DFT results

| Compound | Case | Method | Remark | Soft-mode frequency along the a axis [cm-1] | ω_soft (E ∥ b) [cm-1] | Soft-mode frequency along the c axis [cm-1] | a-axis soft-mode contribution normalized to the a-axis ionic dielectric constant | Soft-mode share of the b-axis lattice permittivity | Soft-mode fraction of the ionic dielectric tensor component ε_ion,cc |
|---|---|---|---|---|---|---|---|---|---|
| rutile TiO2 with 4 Sb_Ti + 1 V_Ti per 16 f.u. | minimum-energy configuration among those sampled, fully optimized, C2/m symmetry, axes as in undistorted rutile, ordered a ≤ b | DFT-LDA | the same calculation in r2SCAN+rVV10 missed its lab check; the rutile cell can't hold a distortion that may lower it; undoped rutile TiO2 comes out much too soft | 68 | 68 | 113 | 0.46 | 0.41 | 0.12 |
| perovskite SrHfO3 with 1 La for Sr and 1 Li for Sr in 8 formula units | lowest arrangement found, stress-free, space group Pm, pseudocubic axes a ≤ b ≤ c | DFT-LDA | the same calculation in r2SCAN+rVV10 missed its lab check | 91 | 185 | 238 | 0.23 | 0.19 | 0.11 |
| rutile TiO2 with 1 In for Ti and 1 interstitial H in 16 formula units | lowest arrangement found, stress-free, space group P1, the ideal rutile cell's axes a ≤ b | r2SCAN+rVV10 | this method missed its lab check; the rutile cell can't hold a distortion that may lower it; the cell is polar, so this may be a frozen ferroelectric's response; undoped rutile TiO2 comes out much too soft | 56 | 62 | 56 | 0.10 | 0.12 | 0.22 |
| rocksalt SrO with 2 Sr replaced by Mg in a supercell of 16 formula units | solid solution modeled by a single SQS, zero applied stress, Cm space group, a ≤ b ≤ c in pseudocubic notation | DFT-LDA | the same calculation in r2SCAN+rVV10 missed its lab check | 59 | 224 | 224 | 0.50 | 0.14 | 0.14 |